* monoclinic LuO4Ta (Pc): DFT-PBE minimum nearest-neighbour distance for Ta 1.910 Å